Simulation summary

CaCuO2 (P2_1/m, monoclinic), under 2 GPa pressure by hybrid DFT (HSE06) -> volume 12.3 Å³/atom
D019 Ti3Sn (P6_3/mmc, hexagonal) by PBEsol+DMFT -> largest lasting moment of a d shell in the paramagnet 0.247 μB, largest instantaneous moment of a d shell 1.692 μB, mass enhancement of the quasiparticles 1.295
C18H12Br4 (P-1, triclinic) by rVV10 (remark: doubtful) -> mean electron effective mass 0.61 m_e
Pb3STeSe (C2/m, monoclinic), +2.4% isotropic strain within the (100) plane by AM05 (remark: doubtful: the gap is so narrow that the bands may be inverted) -> hole mass (harmonic mean over directions) 0.146 m_e
Ti2In3 (P4/m) by hybrid DFT (HSE06) -> density of states within about 0.2 eV of the Fermi level 0.440 states/eV per atom, shear modulus (Hill average) 54.36 GPa, Young's modulus (Hill average) 137.6 GPa, elastic constant C11 162.4 GPa, elastic constant C12 70.17 GPa, elastic constant C13 67.02 GPa
Pd8Al (I4/mmm, tetragonal) by EAM (force field) -> bulk modulus 172 GPa
In4AlN4As (R3m, rhombohedral), uniaxial [0001] strain of +1.2% by DFT (r2SCAN) (remark: doubtful) -> energy relative to the unstrained cell 1.458 meV/atom
WIr2Co (Amm2, orthorhombic) by MACE-MPA-0 (machine-learned potential) -> formation energy -0.25 eV/atom
VZnCd2Pb3 (C2/m, monoclinic), same cell size and shape as VZnCd2Ga3 by DFT-PBEsol -> mean distance to the nearest neighbour 2.680 Å, mean distance from the Pb site to its 10 nearest neighbours 2.768 Å
Mg6AgGa2 (P-62m) by DFT (r2SCAN) -> calculated band gap 0.00 eV
Pb2CdTe3 (I4/mmm, tetragonal), same cell size and shape as Hg2CdTe3 by MS-PBEl -> calculated band gap 0.00 eV
chalcopyrite CuBSe2 (I-42d, tetragonal), -4.5% isotropic strain within the (001) plane by hybrid DFT (HSE06) -> calculated band gap 2.65 eV